crystal; space group; functional; net magnetization [μ_B/atom]
rhombohedral VAlCl6; R-3, No. 148; DFT-PBEsol; 0.25